Calculated properties

HSE06+D3(BJ) predicts that Cu2TiSnO6 (Pmm2) (remark: not the ground state; without LO-TO splitting) has a top zone-centre optical mode of 798 cm⁻¹.

r2SCAN predicts that monoclinic Li$_{3}$GaP$_{2}$O$_{8}$ (C2/m) (remark: without LO-TO splitting) has a top zone-centre optical mode of 1194 cm⁻¹.

r2SCAN predicts that KMgN3O6 (R3) (remark: without LO-TO splitting) has a top zone-centre optical mode of 1411 cm⁻¹.

r2SCAN predicts that tetragonal KRbH$_{2}$F$_{4}$ (I422) (at 4 GPa) (remark: without LO-TO splitting) has a top zone-centre optical mode of 1458 cm⁻¹.